Calculated properties

Compound	Space group	Case	Theory	Result
Pd2Pt2NiCu3	P4mm, tetragonal	1 + 1 superlattice	SevenNet-0 (machine-learned potential)	isotropic shear modulus μ (Hill approximation) 54.37 GPa; VRH Young's modulus 148.8 GPa; highest Gamma-point phonon wavenumber of the calculated cell 224.8 cm^-1; Poisson's ratio (Hill) 0.368; longitudinal sound velocity vl (polycrystalline) 4.489 km/s; speed of sound (shear waves, polycrystal) 2.051 km/s
Nb6GeSb	Pm-3, cubic	1 + 1 superlattice	PET-OMat-S (machine-learned potential)	isotropic shear modulus μ (Hill approximation) 53.90 GPa; VRH Young's modulus 145.5 GPa; highest Gamma-point phonon wavenumber of the calculated cell 212.4 cm^-1; Poisson's ratio (Hill) 0.350; longitudinal sound velocity vl (polycrystalline) 5.203 km/s; speed of sound (shear waves, polycrystal) 2.499 km/s
tetragonal SiS2	I-42d, tetragonal	-	PET-OMat-S (machine-learned potential)	isotropic shear modulus μ (Hill approximation) 17.45 GPa; VRH Young's modulus 42.05 GPa; elastic constant C11 49.05 GPa; elastic constant C12 -3.84 GPa; elastic constant C13 22.82 GPa; elastic constant C33 42.91 GPa
SrPb2	P-3m1, trigonal	-	PET-OMAD-S (machine-learned potential)	isotropic shear modulus μ (Hill approximation) 11.97 GPa; VRH Young's modulus 31.78 GPa; elastic constant C11 55.75 GPa; elastic constant C12 31.38 GPa; elastic constant C13 15.95 GPa; elastic constant C33 44.14 GPa
La2SeSF2	P4mm, tetragonal	1 + 1 superlattice	SevenNet-l3i5 (machine-learned potential)	isotropic shear modulus μ (Hill approximation) 34.10 GPa; VRH Young's modulus 90.96 GPa; highest Gamma-point phonon wavenumber of the calculated cell 302.0 cm^-1; Poisson's ratio (Hill) 0.334; longitudinal sound velocity vl (polycrystalline) 4.816 km/s; speed of sound (shear waves, polycrystal) 2.405 km/s
PdAg2Au2	Pmmn, orthorhombic	2 + 2 superlattice	PET-OMAD-S (machine-learned potential)	isotropic shear modulus μ (Hill approximation) 39.06 GPa; VRH Young's modulus 107.7 GPa; Poisson's ratio (Hill) 0.378; longitudinal sound velocity vl (polycrystalline) 3.690 km/s; speed of sound (shear waves, polycrystal) 1.634 km/s; Debye temperature (elastic) 216.7 K
LiSeAsS	Pm, monoclinic	-	DFT-LDA	isotropic shear modulus μ (Hill approximation) 25.68 GPa; VRH Young's modulus 64.06 GPa; Poisson's ratio (Hill) 0.247; longitudinal sound velocity vl (polycrystalline) 4.266 km/s; speed of sound (shear waves, polycrystal) 2.471 km/s; Debye temperature (elastic) 305.8 K
MoNi3Cu2Pd2	Pm, monoclinic	2 + 2 superlattice	EAM (force field)	isotropic shear modulus μ (Hill approximation) 39.75 GPa; VRH Young's modulus 107.8 GPa; Poisson's ratio (Hill) 0.355; longitudinal sound velocity vl (polycrystalline) 4.271 km/s; speed of sound (shear waves, polycrystal) 2.022 km/s; Debye temperature (elastic) 287.6 K